Simulation summary

crystal	system	theory	remark	result
aqueous equilibrium [In(SO4)(H2O)5]⁺ + SO4²⁻ ⇌ [In(SO4)2(H2O)4]⁻ + H2O	ligand, in any protonation state: sulfate	PBE0-D3(BJ)/SMD//B3LYP-D4 with no outer waters	the same calculation in ωB97M-V/SMD missed its lab check; the method's mean absolute error on like measurements is 8.8 log units	log10 of the binding constant at 25 °C 13.8
formation of [Pt(C2H3O2)(H2O)3]⁺ from [Pt(H2O)4]²⁺ and C2H3O2⁻ with release of H2O in aqueous solution	ligand, in any protonation state: acetate	r²SCAN-D4/SMD//B3LYP-D4 with 12 explicit outer waters	the same calculation in ωB97M-V/SMD missed its lab check; the method's mean absolute error on like measurements is 1.9 log units	log10 of the binding constant at 25 °C 5.2
aqueous ligand substitution [Ga(H2O)6]³⁺ + C2H7NO → [Ga(C2H7NO)(H2O)4]³⁺ + 2 H2O	ligand, in any protonation state: ethanolamine	ωB97M-V/SMD//B3LYP-D4 with no outer waters	this method missed its lab check; the method's mean absolute error on like measurements is 8.1 log units	log10 of the binding constant at 25 °C 9.8; standard Gibbs energy of reaction at 25 °C -56.2 kJ/mol
aqueous ligand substitution [In(C2H7NO)(H2O)4]³⁺ + C2H7NO → [In(C2H7NO)2(H2O)2]³⁺ + 2 H2O	ligand, in any protonation state: ethanolamine	ωB97M-V/SMD//B3LYP-D4 with no outer waters	this method missed its lab check; the method's mean absolute error on like measurements is 8.1 log units	log10 of the binding constant at 25 °C 8.1; standard Gibbs energy of reaction at 25 °C -46.5 kJ/mol
replacement of H2O in [PtCl4(H2O)2] by Cl⁻ to form [PtCl5(H2O)]⁻ in aqueous solution	-	PBE0-D3(BJ)/SMD//B3LYP-D4 with 12 explicit outer waters	the same calculation in ωB97M-V/SMD missed its lab check; the method's mean absolute error on like measurements is 2.2 log units	log10 of the binding constant at 25 °C 1.9
ligand substitution reaction [Co(H2O)6]³⁺ + NH3 → [Co(NH3)(H2O)5]³⁺ + H2O in water	-	ωB97M-V/C-PCM//B3LYP-D4 with no outer waters	the same calculation in ωB97M-V/SMD missed its lab check	log10 of the binding constant at 25 °C 13.9
the aqueous equilibrium [Zn(H2O)6]²⁺ + C2H2O2S²⁻ ⇌ [Zn(C2H2O2S)(H2O)4] + 2 H2O	ligand, in any protonation state: thioglycolate	PBE0-D3(BJ)/SMD//B3LYP-D4 with 12 explicit outer waters	the same calculation in ωB97M-V/SMD missed its lab check; the method's mean absolute error on like measurements is 2.2 log units	log10 of the binding constant at 25 °C 10.7
replacement of H2O in [AgI(H2O)] by I⁻ to form [AgI2]⁻ in aqueous solution	-	ωB97M-V/C-PCM//B3LYP-D4 with no outer waters	the same calculation in ωB97M-V/SMD missed its lab check	log10 of the binding constant at 25 °C 8.8
the aqueous equilibrium [Ni(H2O)6]²⁺ + C6H6NO6³⁻ ⇌ [Ni(C6H6NO6)(H2O)2]⁻ + 4 H2O	ligand, in any protonation state: nitrilotriacetate	ωB97M-V/SMD//B3LYP-D4 with 12 explicit outer waters	this method missed its lab check; the method's mean absolute error on like measurements is 1.8 log units	log10 of the binding constant at 25 °C 19.9; standard Gibbs energy of reaction at 25 °C -113.6 kJ/mol
reaction [Ru(H2O)6]²⁺ + NH2OH ⇌ [Ru(NH2OH)(H2O)5]²⁺ + H2O in aqueous solution	ligand, in any protonation state: hydroxylamine	DLPNO-CCSD(T)/CBS//B3LYP-D4 plus ωB97M-V/SMD solvation with no outer waters	the same calculation in ωB97M-V/SMD missed its lab check; the method's mean absolute error on like measurements is 9.5 log units	log10 of the binding constant at 25 °C 10.0
aqueous complexation reaction [Ru(H2O)6]³⁺ + CH2N5⁻ = [Ru(CH3N5)(OH)(H2O)4]²⁺ + H2O	ligand, in any protonation state: 5-aminotetrazolate	ωB97M-V/SMD//B3LYP-D4 with 12 explicit outer waters	this method missed its lab check; the method's mean absolute error on like measurements is 1.8 log units	log10 of the binding constant at 25 °C 12.9; standard Gibbs energy of reaction at 25 °C -73.6 kJ/mol
aqueous complexation reaction [Ga(H2O)6]³⁺ + CHO2⁻ = [Ga(CHO2)(H2O)5]²⁺ + H2O	ligand, in any protonation state: formate	LC-ωPBE-D3(BJ)/SMD//B3LYP-D4 with no outer waters	the same calculation in ωB97M-V/SMD missed its lab check; the method's mean absolute error on like measurements is 8.8 log units	log10 of the binding constant at 25 °C 12.4
the aqueous equilibrium [Fe(H2O)6]³⁺ + C6H5O⁻ ⇌ [Fe(C6H5O)(H2O)5]²⁺ + H2O	ligand, in any protonation state: phenolate	ωB97M-V/SMD//B3LYP-D4 with no outer waters	this method missed its lab check; the method's mean absolute error on like measurements is 8.1 log units; a ligand is largely a radical, so the oxidation state is only formal	log10 of the binding constant at 25 °C 22.5; standard Gibbs energy of reaction at 25 °C -128.5 kJ/mol
formation of [Zn(C7H5O2)(H2O)5]⁺ from [Zn(H2O)6]²⁺ and C7H5O2⁻ with release of H2O in aqueous solution	ligand, in any protonation state: benzoate	ωB97M-V/C-PCM//B3LYP-D4 with no outer waters	the same calculation in ωB97M-V/SMD missed its lab check	log10 of the binding constant at 25 °C 10.6
aqueous equilibrium [VOF3(H2O)]⁻ + F⁻ ⇌ [VOF4(H2O)]²⁻	-	PBE0-D3(BJ)/SMD//B3LYP-D4 with 12 explicit outer waters	the same calculation in ωB97M-V/SMD missed its lab check; the method's mean absolute error on like measurements is 2.2 log units	log10 of the binding constant at 25 °C 0.1
reaction [Bi(H2O)8]³⁺ + C2H4NO2⁻ ⇌ [Bi(C2H5NO2)(OH)(H2O)3]²⁺ + 4 H2O in aqueous solution	ligand, in any protonation state: glycinate	ωB97M-V/SMD//B3LYP-D4 with 12 explicit outer waters	this method missed its lab check; the method's mean absolute error on like measurements is 1.8 log units	log10 of the binding constant at 25 °C 9.2; standard Gibbs energy of reaction at 25 °C -52.5 kJ/mol
the aqueous equilibrium [Ru(H2O)6]³⁺ + C3H3N2⁻ ⇌ [Ru(C3H4N2)(OH)(H2O)4]²⁺ + H2O	ligand, in any protonation state: pyrazole	PBE0-D3(BJ)/SMD//B3LYP-D4 with 12 explicit outer waters	the same calculation in ωB97M-V/SMD missed its lab check; the method's mean absolute error on like measurements is 2.2 log units	log10 of the binding constant at 25 °C 18.7
aqueous ligand substitution [Ga(H2O)6]³⁺ + C2H8N2 → [Ga(C2H8N2)(H2O)4]³⁺ + 2 H2O	ligand, in any protonation state: ethylenediamine	PBE0-D3(BJ)/SMD//B3LYP-D4 with 12 explicit outer waters	the same calculation in ωB97M-V/SMD missed its lab check; the method's mean absolute error on like measurements is 2.2 log units; a structure keeps a stray imaginary mode	log10 of the binding constant at 25 °C 14.3
formation of [Co(C2H2N3)(H2O)5]⁺ from [Co(H2O)6]²⁺ and C2H2N3⁻ with release of H2O in aqueous solution	ligand, in any protonation state: 1,2,4-triazole	LC-ωPBE-D3(BJ)/SMD//B3LYP-D4 with no outer waters	the same calculation in ωB97M-V/SMD missed its lab check; the method's mean absolute error on like measurements is 8.8 log units	log10 of the binding constant at 25 °C 10.7
the aqueous equilibrium [Pb(H2O)6]²⁺ + NO3⁻ ⇌ [Pb(NO3)(H2O)4]⁺ + 2 H2O	ligand, in any protonation state: nitrate	r²SCAN-D4/SMD//B3LYP-D4 with no outer waters	the same calculation in ωB97M-V/SMD missed its lab check; the method's mean absolute error on like measurements is 8.8 log units	log10 of the binding constant at 25 °C 1.3
the aqueous equilibrium [YF3(H2O)4] + F⁻ ⇌ [YF4(H2O)3]⁻ + H2O	-	ωB97M-V/C-PCM//B3LYP-D4 with no outer waters	the same calculation in ωB97M-V/SMD missed its lab check	log10 of the binding constant at 25 °C 12.4
aqueous ligand exchange [Ga(H2O)6]³⁺ + C4H4O5²⁻ → [Ga(C4H4O5)(H2O)3]⁺ + 3 H2O	ligand, in any protonation state: L-malate	LC-ωPBE-D3(BJ)/SMD//B3LYP-D4 with no outer waters	the same calculation in ωB97M-V/SMD missed its lab check; the method's mean absolute error on like measurements is 8.8 log units	log10 of the binding constant at 25 °C 25.2
aqueous equilibrium [HfCl2(H2O)5]²⁺ + Cl⁻ ⇌ [HfCl3(H2O)5]⁺	-	r²SCAN-D4/SMD//B3LYP-D4 with no outer waters	the same calculation in ωB97M-V/SMD missed its lab check; the method's mean absolute error on like measurements is 8.8 log units	log10 of the binding constant at 25 °C 7.4
the aqueous equilibrium [Sc(H2O)7]³⁺ + NH2OH ⇌ [Sc(NH2OH)(H2O)6]³⁺ + H2O	ligand, in any protonation state: hydroxylamine	PBE0-D3(BJ)/SMD//B3LYP-D4 with no outer waters	the same calculation in ωB97M-V/SMD missed its lab check; the method's mean absolute error on like measurements is 8.8 log units	log10 of the binding constant at 25 °C 5.4
the aqueous equilibrium [NbF5(H2O)2] + F⁻ ⇌ [NbF6]⁻ + 2 H2O	-	DLPNO-CCSD(T)/CBS//B3LYP-D4 plus ωB97M-V/SMD solvation with no outer waters	the same calculation in ωB97M-V/SMD missed its lab check; the method's mean absolute error on like measurements is 9.5 log units	log10 of the binding constant at 25 °C 28.2
aqueous ligand exchange [La(H2O)9]³⁺ + C6H4O2²⁻ → [La(C6H4O2)(H2O)6]⁺ + 3 H2O	ligand, in any protonation state: catecholate	PBE0-D3(BJ)/SMD//B3LYP-D4 with 12 explicit outer waters	the same calculation in ωB97M-V/SMD missed its lab check; the method's mean absolute error on like measurements is 2.2 log units	log10 of the binding constant at 25 °C 14.4
aqueous ligand exchange [Fe(H2O)6]³⁺ + C7H3NO4²⁻ → [Fe(C7H3NO4)(H2O)3]⁺ + 3 H2O	ligand, in any protonation state: dipicolinate	LC-ωPBE-D3(BJ)/SMD//B3LYP-D4 with no outer waters	the same calculation in ωB97M-V/SMD missed its lab check; the method's mean absolute error on like measurements is 8.8 log units	log10 of the binding constant at 25 °C 35.2
aqueous equilibrium [Ag(H2O)4]⁺ + SO4²⁻ ⇌ [Ag(SO4)(H2O)3]⁻ + H2O	ligand, in any protonation state: sulfate	ωB97M-V/SMD//B3LYP-D4 with 12 explicit outer waters	this method missed its lab check; the method's mean absolute error on like measurements is 1.8 log units	log10 of the binding constant at 25 °C -0.5; standard Gibbs energy of reaction at 25 °C 2.6 kJ/mol
anation of aqueous [VO(H2O)5]²⁺ by Cl⁻ yielding [VOCl(H2O)4]⁺ + H2O	-	PBE0-D3(BJ)/SMD//B3LYP-D4 with 12 explicit outer waters	the same calculation in ωB97M-V/SMD missed its lab check; the method's mean absolute error on like measurements is 2.2 log units; a structure keeps a stray imaginary mode	log10 of the binding constant at 25 °C -0.3
formation of [Cu(C2H2N3)(H2O)] and 3 H2O from [Cu(H2O)4]⁺ and C2H2N3⁻ in aqueous solution	ligand, in any protonation state: 1,2,3-triazole	r²SCAN-D4/SMD//B3LYP-D4 with no outer waters	the same calculation in ωB97M-V/SMD missed its lab check; the method's mean absolute error on like measurements is 8.8 log units	log10 of the binding constant at 25 °C 14.4
aqueous equilibrium [Al(H2O)6]³⁺ + C2H4O7P2⁴⁻ ⇌ [Al(C2H5O7P2)(OH)(H2O)3]⁻ + 2 H2O	ligand, in any protonation state: 1-hydroxyethane-1,1-diphosphonate	ωB97M-V/C-PCM//B3LYP-D4 with no outer waters	the same calculation in ωB97M-V/SMD missed its lab check	log10 of the binding constant at 25 °C 77.0
complex formation step [RuF5(H2O)]²⁻ + F⁻ ⇄ [RuF6]³⁻ + H2O in aqueous medium	-	r²SCAN-D4/SMD//B3LYP-D4 with 12 explicit outer waters	the same calculation in ωB97M-V/SMD missed its lab check; the method's mean absolute error on like measurements is 1.9 log units	log10 of the binding constant at 25 °C -6.2